r2SCAN-D4//ωB97X-D3(BJ) run on gas-phase dissociative ionization e⁻ + Ta(NtBu)H2 → Ta(NtBu)H⁺ + H + 2 e⁻ (remark: not checked against measurements) finished: thermodynamic threshold energy at 0 K = 9.84 eV
r2SCAN+rVV10 run on zinc blende Al0.75Sc0.25N with Gd on 2.08% of the cation sites, stress-free, one quasi-random Al35Sc12GdN48 cell (remark: not checked against measurements) finished: a = 4.510 Å
ωB97M-V//ωB97X-D3(BJ) run on electron-induced dipolar dissociation of gaseous CoHF2 into H⁻ and CoF2⁺ (remark: not checked against measurements) finished: thermodynamic threshold energy at 0 K = 11.68 eV
rev-vdW-DF2 run on MoO2Br2(a) → MoOBr2(a) + O(a) on the Mo(110) surface with a preadsorbed oxygen density of 6.2 atoms/nm², in-plane cell area 1.12 nm² (remark: the layer rearranges into a higher form than its reference, and a lower one may exist) finished: transition-state Mo–O bond length for the bond being broken = 2.72 Å, rigid-slab imaginary frequency at the first-order saddle point, given as a positive number = 56 cm⁻¹, transition-state net Bader charge of the adsorbate = -2.13 e, ZPE(TS) − ZPE(reactant state) = -0.02 eV
HSE06 run on Mo on an outer site of N in free-standing monolayer MoSi2N4 (remark: not checked against measurements) finished: formation energy when neutral (from bcc Mo and N2 gas) = 7.07 eV
B2GP-PLYP-D3(BJ)//ωB97X-D3(BJ) run on dissociation of gaseous Mg(SH)2 into Mg(SH) and SH (remark: not checked against measurements) finished: 0 K bond dissociation energy = 3.48 eV
transition-state theory on r2SCAN+rVV10 run on bare Cu(111) surface, reaction [C2HN3]H* + RuO4 → [C2HN3]ORuO2(OH)* at a full inhibitor layer of 1,2,4-triazole (bound by triazole → C2H2N3* + ½ H2; 5.4 per nm²), supercell area 1.48 nm², p_gas = 10 Pa (remark: not checked against measurements; from a constrained structure, not a true saddle; with estimated vibrations) finished: log10 of the forward prefactor in s⁻¹ at 250 °C, with the adsorbed state as the initial state = 12.3, base-10 logarithm of the unimolecular rate constant from the adsorbed state in s⁻¹ at 250 °C = 0.3
r2SCAN + a Boltzmann size-effect model run on Al6 Re1 (Cmcm, no. 63), (100) surface orientation, [010] transport direction, no grain boundaries, purely diffuse surface scattering (remark: not checked against measurements; its bulk resistivity comes from a calculation that missed its lab check) finished: resistivity of a 5 nm wide square wire at 295 K = 90.1 μΩ cm, resistivity of a 10 nm wide square wire at 295 K = 64.3 μΩ cm, resistivity of a 20 nm wide square wire at 295 K = 51.5 μΩ cm
B2GP-PLYP-D3(BJ)//ωB97X-D3(BJ) run on the gas-phase dissociative electron attachment e⁻ + Mo(O)MeCl → MoOCl + CH3⁻ (remark: not checked against measurements) finished: thermodynamic threshold energy at 0 K = 2.85 eV
rev-vdW-DF2 run on SiH3SiHSiH3 surface species on the mixed Ni–Si termination of NiSi(111) with cyclopentadienyl (Cp) preadsorbed at an areal density of 1.9 nm⁻², in-plane cell area 1.54 nm² finished: shortest Si(adsorbate)–Si(surface) bond length = 2.37 Å, maximum Si–H bond distance in the adsorbate = 1.51 Å, longest Si-Si bond length in the adsorbate = 2.36 Å
RPBE + dilute-defect thermodynamics run on CuAl2 (I4/mcm), 0.2 at.% excess Cu (remark: the same calculation in r2SCAN missed its lab check on diffusion in compounds; a lower path may exist) finished: Arrhenius activation energy of D_⊥c for the Cu antisite-vacancy pair at 300 °C, including defect formation and migration = 1.50 eV, effective activation energy for divacancy-mediated diffusion in the basal plane at 300 °C (formation + migration) = 2.72 eV
r2SCAN run on Pca2_1 ZrO2:(Y,Ce) with 6.25% Y and 3.12% Ce on the cation sublattice and 1.56% charge-compensating V_O on the O sublattice, 0 GPa, Zr29Y2CeO63 quasirandom supercell, single configuration, single domain, 1-axis on the long axis, 3-axis on the polarization vector as defined from cubic fluorite (remark: not checked against measurements) finished: piezoelectric coefficient e33 = -1.28 C/m2, piezoelectric coefficient e31 = -1.43 C/m2, piezoelectric coefficient e32 = -1.74 C/m2, piezoelectric coefficient e15 = -0.18 C/m2, piezoelectric coefficient e24 = 0.72 C/m2
r2SCAN run on low-density a-InGaZnO4 (ρ = 5.53 g/cm³), O atom (bonded to 1 In and 2 Ga at 1.84 to 2.15 Å), defect-free quenched configuration #6 (remark: such values missed their lab check; a learned potential made the glass) finished: ¹⁷O quadrupole coupling C_Q (eQV_zz/h) = 5.82 MHz, quadrupolar asymmetry parameter η_Q = 0.49
rev-vdW-DF2 run on Nb3 P1 (P4_2/n, no. 86) (remark: not checked against measurements) finished: free energy of formation from the elements (solid Nb + black phosphorus) at 200 °C, harmonic approximation = -0.635 eV/atom, free energy of formation from the elements (solid Nb + black phosphorus) at 300 °C, harmonic approximation = -0.630 eV/atom, free energy of formation from the elements (solid Nb + black phosphorus) at 400 °C, harmonic approximation = -0.625 eV/atom
LAK with a full core hole on r2SCAN geometries run on a-InGaZnO (In:Ga:Zn = 4:2:3), O atom (neighbours Ga at 1.81 Å (which has 4 O), Ga at 1.87 Å (4 O), Ga at 1.91 Å (4 O); 2.42 Å from the defect) at an O vacancy (charge +2; the missing O was bonded to 2 In and 2 Ga; nearest metals Ga at 2.3 Å, In at 2.3 Å, Ga at 2.6 Å, In at 2.6 Å and In at 3.4 Å) (remark: such values missed their lab check; a learned potential made the glass) finished: O K-edge absorption onset shift relative to the same atom without the defect = 0.29 eV, E_centroid(with defect) − E_centroid(without defect) for the same atom's O K-edge absorption = -0.11 eV
scalar-relativistic ωB97M-V run on free pair of neutral krypton and lead atoms, collision treated classically, repulsive wall only, lowest state found, as a function of relative translational energy (remark: not checked against measurements) finished: MTCS at 100 eV = 5.64 Å², MTCS at 300 eV = 3.53 Å², MTCS at 1000 eV = 1.99 Å², MTCS at 3000 eV = 1.08 Å²